Pd₃AuZn₄ (space group P4/mmm) by r2SCAN meta-GGA → electric field gradient V_zz at Au 8.56 ×10²¹ V/m², (V_xx − V_yy)/V_zz at the Au site 0.00, unsigned quadrupole coupling constant (QCC) of Au 113 MHz, frequency of the uppermost Au NQR line 56.6 MHz
a-Si₄₀N₄₀O₂₀, O vacancy defect (Vac_O), mean across sites by HSE06 hybrid DFT (remark: this method missed its lab check in oxides; a learned potential made the glass; only 4 of 12 sites gave a value) → vertical transition level (-2 → -1) relative to the valence band maximum 2.61 eV, vertical trap depth below the conduction band edge for q = -2 → -1 1.96 eV
In₀.₃₁₂₅Al₀.₄₃₇₅Ga₀.₂₅N–GaN heterointerface grown on GaN(0001) by HSE06 + SOC → conduction band discontinuity ΔE_c (positive if higher in the second layer) 0.416 eV
Fr₂AuCl₅ (space group I4mm) by r2SCAN+rVV10 → electric field gradient V_zz at Au -10.3 ×10²¹ V/m², (V_xx − V_yy)/V_zz at the Au site 0.00, unsigned quadrupole coupling constant (QCC) of Au 136 MHz, frequency of the uppermost Au NQR line 68.1 MHz
Cu2Au4Al (space group I4/mmm) by r2SCAN meta-GGA → unsigned quadrupole coupling constant (QCC) of Au 195 MHz, frequency of the uppermost Au NQR line 103 MHz
BeGeAsP (space group Cc) by r2SCAN meta-GGA → square root of the per-axis mean-square displacement (MSD) of Be at 0 K 0.066 angstrom, square root of the per-axis mean-square displacement (MSD) of Ge at 0 K 0.039 angstrom, square root of the per-axis mean-square displacement (MSD) of As at 0 K 0.039 angstrom, square root of the per-axis mean-square displacement (MSD) of P at 0 K 0.046 angstrom
Ti₃PdZn₂ (space group Pmmm) by r2SCAN meta-GGA → Néel transition temperature 162 K, maximum spin wave speed c_max 12 km/s, velocity of the slowest spin waves 7.0 km/s
tetragonal TlInSe₂(100)/hexagonal MnTe(10-10) interface by r2SCAN+rVV10 with HSE06 band edges (remark: this method missed its lab check) → conduction band discontinuity ΔE_c (positive if higher in the film) -0.81 eV
SrBiCuS₃ (space group P2₁/m) by r2SCAN meta-GGA → electron polaron effective mass 0.86 m_e
CdGaSbSe (space group R3m), Mn substitutional on Ga (Mn_Ga), at the allowed chemical potentials that minimize its formation energy by r2SCAN+rVV10 with HSE06 band edges → charge-state 0 formation energy (E_F at the VB maximum) 1.18 eV, charge-state -1 formation energy (E_F at the VB maximum) 1.38 eV
Co2Rh4GaAl (space group P4/mmm) by r2SCAN meta-GGA → electric field gradient V_zz at Rh 0.57 ×10²¹ V/m², (V_xx − V_yy)/V_zz at the Rh site 0.11, electric field gradient V_zz at Ga 0.08 ×10²¹ V/m², (V_xx − V_yy)/V_zz at the Ga site 0.00, unsigned quadrupole coupling constant (QCC) of Ga 0.320 MHz, frequency of the uppermost Ga NQR line 0.160 MHz
tetragonal Pb₂ZrTiO₆(100) [perovskite (110)]/perovskite SrBiO₃(010) interface by r2SCAN+rVV10 with HSE06 band edges (remark: this method missed its lab check) → conduction band discontinuity ΔE_c (positive if higher in the film) 1.29 eV
ScPd₂AuZn₂ (space group P-3m1) by r2SCAN meta-GGA → electric field gradient V_zz at Au 14.8 ×10²¹ V/m², (V_xx − V_yy)/V_zz at the Au site 0.00, unsigned quadrupole coupling constant (QCC) of Au 195 MHz, frequency of the uppermost Au NQR line 97.6 MHz
hexagonal CdSe(10-10)/rhombohedral Sb₂TeSe₂(0001) interface by r2SCAN+rVV10 with HSE06 band edges (remark: this method missed its lab check) → valence band discontinuity ΔE_v (positive if higher in the film) -0.57 eV, conduction band discontinuity ΔE_c (positive if higher in the film) 0.55 eV
LiNi₃Cl₈ (space group C2/m) by r2SCAN meta-GGA → magnetic ordering temperature in the mean-field approximation 93 K, θ_CW 70 K
La₃PtSi₃ (space group Imm2) by r2SCAN meta-GGA → electric field gradient V_zz at Pt 46.6 ×10²¹ V/m², (V_xx − V_yy)/V_zz at the Pt site 0.00